compound & space group & functional & volume [Å³ per atom] \\
\hline
Cu3Sc3Se8Si & P-4, No. 81 & PBEsol & 23.8 \\
Co3Mn2Sn & P-3m1, No. 164 & r²SCAN & 12.7 \\